Calculated properties

1. C2H8CdN2O4Te2 (P21/c), at a pressure of 8 GPa: r2SCAN+rVV10 hole mass (harmonic mean over directions) 1.364 m_e
2. ZnYAsO (P4/nmm): PBEsol shear modulus (Hill average) 40.55 GPa, Young's modulus (Hill average) 104.5 GPa, elastic constant C11 194.6 GPa, elastic constant C12 39.45 GPa, elastic constant C13 44.22 GPa
3. AgCsF6 (R-3): PET-MAD-S 1.6 (machine-learned potential) energy of formation -1.5 eV per atom
4. ordered CdSe0.125Te0.875 (Pmm2), at the lattice parameters of Hg8SeTe7: r2SCAN bulk modulus 40 GPa